First-principles data

calcium ferrite-type MgAl₂O₄ (Pnma, #62), free carriers (electrons) | HSE06+SOC | Seebeck coefficient at 600 K and a carrier concentration of 1e+18 cm⁻³ -460 uV/K | Seebeck coefficient at 600 K and a carrier concentration of 1e+19 cm⁻³ -266 uV/K | Seebeck coefficient at 600 K and a carrier concentration of 1e+20 cm⁻³ -100 uV/K
Ba₂CaGa₂P₄ (C2/m, #12), free carriers (electrons) | r2SCAN+SOC (remark: The undoped crystal's own electrons and holes change the coefficient by 10 μV/K or more up to 10¹⁸ per cm³ at 600 K and up to 10¹⁹ at 900 K, and the second set's often at heavier doping and lower temperature too. Those values hang on the gap, and on giving electrons and holes the same relaxation time. r2SCAN usually makes a gap too narrow. HSE06 gives these bands a gap of 0.86 eV) | peak τ-scaled power factor σS²/τ at 300 K under the constraint abs(S) ≥ 100 μV K⁻¹ 11 ×10¹⁰ W/(m K² s)
CaBe₂As₂ (P3̄m1, #164), at 600 K | DFT-r2SCAN | κ_L 11 W m⁻¹ K⁻¹ | lattice contribution to thermal conductivity in the isotopically pure limit 11 W m⁻¹ K⁻¹ | κ_L at 100 nm grain size 8.4 W m⁻¹ K⁻¹ | thermal diffusivity α (lattice only) 4.8 mm²/s | isochoric heat capacity per unit volume 2.26 MJ/(m³ K) | anharmonic linewidth/frequency (heat-capacity-weighted, %) 1.7
BaBi₂O₅ (Cmcm, #63) | DFT-r2SCAN | formation energy -1.6 eV/atom